Computed values

MACE-MPA-0 (machine-learned potential) gives cubic V14PdIr [Pm-3m] a transverse speed of sound in a polycrystal of 2.740 km/s and an elastic Debye temperature of 385.6 K.
r²SCAN gives a cubic NiSbTe(110) slab [P213] (8.9 Å thick film) a work function of 4.56 eV.